Simulation summary

+2 charged peroxide defect (self-trapped holes) in amorphous indium gallium zinc oxide (In:Ga:Zn = 2:3:1), localized within a few Å of an O site at the valence band maximum, originally coordinated by two Zn (1.90, 1.92 Å) and one In (2.07 Å), Fermi level at the CBM, referenced to the pristine film
functional: DFT-r2SCAN
remark: a learned potential made the glass; not checked against measurements, and a related check on crystals missed; one site in one model; the holes would rather be in the valence band
defect formation energy E^f[X^q] for q = +2: 2.85 eV

fluorinated β-Ga2O3(010) with 11.6×10¹⁴ F/cm², reaction Ga* + 3 F* + 2 SiH4(g) → Ga vacancy + GaH2F(g) + 2 SiH3F(g) at a top Ga atom (originally bonded to 3 F and 2 O), 1.37 nm^2 surface supercell
functional: r2SCAN+rVV10
remark: this method missed its lab check on which materials etch; the surface is metastable, as it has a lower form
overall energy of reaction per atom etched: 3.71 eV

baddeleyite (ZrO2), S dopant on an O site, O site type: 3 × Zr at mean 2.09 Å, spin polarization 1 μB at q = +3 and 0 μB at q = +2, metastable minimum used for q = +2
functional: DD-r2SCAN
remark: it has rearranged away from the named sites; one charge is never the lowest (negative U); the host also self-traps holes; such barriers missed their lab check, and real ones can be far lower
classical hole trapping barrier from configuration-coordinate potential energy curves, defect charge +2 before capture: 0.04 eV
Marcus hole-capture barrier, q = +2: 0.02 eV

4H-SiC, Mg dopant on a Si site neighboring a H interstitial defect, 4H polytype, charge +1, spin 1, on the quasi-cubic site of Si, about Cs symmetry, nucleus: Mg with 4 C at 2.10 to 2.16 Å, part of the defect, 2.13 Å from the atom with the most spin
functional: DFT-HSE06
remark: the isotropic part lacks core polarization
isotropic HFCC of magnesium-25: 12.8 MHz
²⁵Mg axial hyperfine parameter b (A∥ = a + 2b): 1.66 MHz

a 4-layer stack of InSe in AbbA BccB CaaC AbbA stacking, sites lettered from the bottom, anions in capitals
functional: rev-vdW-DF2
remark: not checked against measurements
interlayer distance between the facing atomic planes of layers 1 and 2 from the bottom: 3.010 Å
interlayer distance between the facing atomic planes of layers 2 and 3 from the bottom: 3.006 Å
interlayer distance between the facing atomic planes of layers 3 and 4 from the bottom: 3.011 Å

gaseous NiCl(py), name: chloro(pyridine)nickel
functional: ωB97M-V//ωB97X-D3(BJ)
remark: not checked against measurements; an electronic state is unsure
adiabatic ionization energy (AIE): 7.38 eV

O at the (10-12)[1-210] symmetric tilt grain boundary of hcp Ru, areal solute density 1/0.69 nm⁻²
functional: DFT-r2SCAN
remark: this method missed its lab check
segregation energy at the most stable site, relative to an interstitial site in bulk Ru (negative = favorable segregation): -1.27 eV

α-cristobalite SiO2(101) with 4.9 Q³ silanols/nm², Hf atom (in Cl2HHfO2; bonded to 2 O and 2 Cl, and to 2 O of the surface) of the adsorbed product of the step O-HfCl3* + H2O2 → O-HfCl2(OOH)* + HCl (earlier: HfCl4 binds at O-H and loses Cl as HCl), surface coverage 0.61 nm⁻²
functional: r2SCAN on r2SCAN+rVV10 geometries
remark: the product may have lower forms
Hf Bader charge (ground state): 2.53 e
Bader charge of Hf with the core hole (hole charge included): 2.62 e
screening electrons gained by the adsorbate with the core hole (Bader count, which overstates charge transfer): 0.31